DFT results

Sb substituting for Se in CuAlSeTe in I212121 (1 in 8) was studied in LDA, where its energy of substitution equals 1.75 eV.
Within optB88-vdW, As substituting for Pt in Pt2In3 in P-3m1 (1 in 12) (remark: doubtful: it includes the strain energy of another functional's geometry) is found to have an energy of substitution of 1.73 eV.
EuIrPt in No. 74 was studied in MACE-MPA-0 (machine-learned potential), where its volume equals 19.1 Å³ per atom.
Iron-site ruthenium in NbFeB4 in No. 191 (1 in 4) was studied in LDA (remark: doubtful: it includes the strain energy of another functional's geometry), where its energy of substitution equals 1.16 eV.